Calculated properties

[r2SCAN+rVV10] La4B4Br5 (C2/m, no. 12), (0 0 1) surface, terminated by half a plane of Br over Br and La: E_surf = 0.30 J m-2
[r2SCAN] cubic FeS2, (1 1 1) surface, terminated by 3 S over S: E_surf = 1.82 J m-2
[r2SCAN] ordered Hf0.5Zr0.5O2 (P-1, no. 2), (0 0 1) surface, terminated by O over O and Zr: E_surf = 1.67 J m-2
[r2SCAN] B-type Er2SiO5, (0 0 1) surface, terminated by Er over O, O, O, Er and 2 O: E_surf = 1.46 J m-2
[r2SCAN] CaIn2 (P6_3/mmc, no. 194), (10-12) surface, terminated by In over In and 2 Ca: E_surf = 0.78 J m-2
[r2SCAN+rVV10] BiSbS3 (Pnma), (001) surface, ending in S over Sb: E_surf = 0.20 J m-2
[r2SCAN] AuCu3-type YIn3, (1 1 1) surface, terminated by YIn3 over YIn3: E_surf = 0.68 J m-2
[r2SCAN] Ba4LaO5 (I4, no. 79), (1 3 0) surface, terminated by O over Ba4LaO3: E_surf = 0.41 J m-2
[r2SCAN] NaMgAs (P4/nmm), (101) surface, ending in Na over Mg: E_surf = 0.52 J m-2
[r2SCAN] M'-GdTaO4, (1 1 -1) surface, terminated by O over 2 O: E_surf = 0.92 J m-2
[r2SCAN] Ti2B3 (Cmcm), (001) surface, ending in Ti2B3 over Ti2B3: E_surf = 3.78 J m-2
[r2SCAN] Cu2HgSiSe4 (I-42m, no. 121), (0 0 1) surface, terminated by half a plane of Cu over 2 Se: E_surf = 0.29 J m-2